Computed values

PET-OMat-S (machine-learned potential) predicts that a neutral H interstitial (H(i)) in CsCl-type ZrRu (32-atom cell, Zr-rich) has a defect formation energy of 0.03 eV. PBEsol predicts that a neutral Ag vacancy defect (Vac(Ag)) in L21 AuAgZn2 (32-atom cell, from the pure elements) has a defect formation energy of 0.28 eV. r²SCAN gives a neutral O vacancy defect (Vac(O)) (next to 2 Ti) in monoclinic Ca2Ti2MnO8 [C2/m, monoclinic] (26-atom cell, from the pure elements) (remark: doubtful: it includes the strain energy of another functional's geometry) a defect formation energy of 5.71 eV. PBEsol gives a neutral Sc vacancy defect (Vac(Sc)) (site 2 of 3) in monoclinic ordered Sc0.625Al0.375N [C2/m, monoclinic] (32-atom cell, from the pure elements) (remark: doubtful) a defect formation energy of 8.79 eV. PBE+D3(BJ) gives a neutral O vacancy defect (Vac(O)) (site 3 of 4) in monoclinic ordered Si0.75Ge0.25O2 [C2, monoclinic] (48-atom cell, from the pure elements) (remark: doubtful: it includes the strain energy of another functional's geometry) a defect formation energy of 5.05 eV. PBE+D3(BJ) predicts that neutral Sb on the Se site (Sb(Se)) (6-fold site) in rhombohedral diantimony triselenide (35-atom cell, Sb-rich) (remark: doubtful) has a defect formation energy of 0.87 eV. PET-OMat-S (machine-learned potential) predicts that a neutral Li interstitial (Li(i)) in β-stannous telluride (32-atom cell, Te-rich) has a defect formation energy of -0.56 eV. PBE gives a neutral H interstitial (H(i)) in tetragonal Tc2Al [I4/mmm, tetragonal] (27-atom cell, Al-rich) (remark: doubtful: it includes the strain energy of another functional's geometry) a defect formation energy of 0.74 eV. WC predicts that a neutral O interstitial (O(i)) in trigonal Hf2TiC3 [P-3m1, trigonal] (24-atom cell, from the pure elements) (remark: doubtful: it includes the strain energy of another functional's geometry) has a defect formation energy of 0.84 eV. PET-OMat-S+D3(BJ) (machine-learned potential) gives a neutral Te vacancy defect (Vac(Te)) (site 4 of 4) in trigonal Bi3Te2Se [P3m1, trigonal] (36-atom cell, from the pure elements) a defect formation energy of 1.88 eV. PET-MAD-S 1.6 (machine-learned potential) predicts that a neutral Ti vacancy defect (Vac(Ti)) (site 1 of 4) in monoclinic Hf3ZrTi4Si8 [Pm, monoclinic] (32-atom cell, from the pure elements) has a defect formation energy of 3.19 eV. r²SCAN predicts that neutral interstitial Zn (Zn(i)) in trigonal ordered Mg0.25Zn0.75O [P3m1, trigonal] (32-atom cell, from the pure elements) has a defect formation energy of 4.18 eV.